Calculated properties

aluminum antimonide (uniaxial strain ε = -0.8% along [110]) was studied in PBE, where its density equals 4.126 g/cm³, its mean distance to the nearest neighbour equals 2.686 Å, its shortest distance from Sb to its first shell of neighbours equals 2.686 Å, its longest distance from Sb to its first shell of neighbours equals 2.692 Å and its mean transverse strain equals 0.195 %. In the lab, unstrained AlSb (cubic, F-43m) shows a density of 4.26 g/cm³ (298 K).

Within PBE, CaMgZnN$_2$ (P2/c, No. 13) is found to have a density of 4.025 g/cm³, a mean distance to the nearest neighbour of 2.191 Å, a lattice constant a of 6.109 Å, a lattice constant b of 7.015 Å, a lattice constant c of 6.075 Å and a β of the conventional cell of 90.13 °.

ZrGeSi (C2/c, No. 15) was studied in PBEsol, where its density equals 6.279 g/cm³, its mean distance to the nearest neighbour equals 2.682 Å, its lattice constant a equals 5.136 Å, its lattice constant b equals 8.745 Å, its lattice constant c equals 5.199 Å and its β of the conventional cell equals 119.6 °.

Mn$_2$CuZn (P4/mmm, No. 123) was studied in PBE (remark: not the ground state), where its density equals 7.384 g/cm³, its mean distance to the nearest neighbour equals 2.588 Å, its lattice constant a equals 3.054 Å, its lattice constant c equals 5.757 Å and its mean distance from the Cu site to its 14 nearest neighbours equals 2.758 Å.

Within PBE, HfZr$_2$MoO$_8$ (P$\bar{4}$m2, No. 115) is found to have a density of 7.338 g/cm³, a mean distance to the nearest neighbour of 2.094 Å, a lattice constant a of 3.585 Å, a lattice constant c of 10.30 Å and a mean distance from the Mo site to its 4 nearest neighbours of 2.086 Å.

Within r2SCAN, ZnTe (F-43m) is found to have a density of 5.612 g/cm³, a mean distance to the nearest neighbour of 2.647 Å, a lattice constant a of 6.113 Å and a mean distance from the Zn site to its 4 nearest neighbours of 2.647 Å. Experimentally, it has a density of 5.51 g/cm³ (cubic, 298 K) and a = 6.1 Å (cubic).

Within PBEsol, rock-salt lead selenide is found to have a density of 8.374 g/cm³, a mean distance to the nearest neighbour of 3.050 Å, a lattice constant a of 6.100 Å and a mean distance from the Pb site to its 6 nearest neighbours of 3.050 Å. When PbSe (Fm-3m) is measured, the density is 8.15 g/cm³ (300 K) and a = 6.147 Å (300 K).

beta-silicon nitride was studied in LDA, where its density equals 3.239 g/cm³, its mean distance to the nearest neighbour equals 1.725 Å, its lattice constant a equals 7.577 Å, its lattice constant c equals 2.893 Å and its shortest distance from Si to another atom equals 1.722 Å. When it is measured, the density is 3.2 g/cm³ (ceramic, hot-pressed, >95% Si3N4) and a = 7.61, c = 2.92 Å (β).

wurtzite tin carbide (P6$_3$mc, No. 186) was studied in PBE, where its density equals 6.603 g/cm³, its mean distance to the nearest neighbour equals 2.199 Å, its lattice constant a equals 3.593 Å, its lattice constant c equals 5.880 Å and its mean distance from the Sn site to its 4 nearest neighbours equals 2.202 Å.

Within rev-vdW-DF2, AlB$_3$N$_2$P$_2$ (P$\bar{6}$m2, No. 187) is found to have a density of 2.290 g/cm³, a mean distance to the nearest neighbour of 1.765 Å, a lattice constant a of 3.057 Å and a mean distance from the Al site to its 3 nearest neighbours of 1.765 Å.

Within PBEsol, fluorite-type nickel disilicide (biaxially strained by +1% in the (110) plane) is found to have a density of 4.822 g/cm³, a mean distance to the nearest neighbour of 2.335 Å, a shortest distance from Ni to its first shell of neighbours of 2.335 Å, a longest distance from Ni to its first shell of neighbours of 2.349 Å and a strain normal to the (110) plane of -0.925 %. In the lab, unstrained NiSi2 (C1, Fm-3m) shows a density of 4.859 g/cm³ (X-ray).

Within PBE, CoIrSi$_2$ (P2$_1$, No. 4) is found to have a density of 10.36 g/cm³, a mean distance to the nearest neighbour of 2.374 Å, a lattice constant a of 4.600 Å, a lattice constant b of 4.633 Å, a lattice constant c of 4.625 Å and a β of the conventional cell of 90.09 °.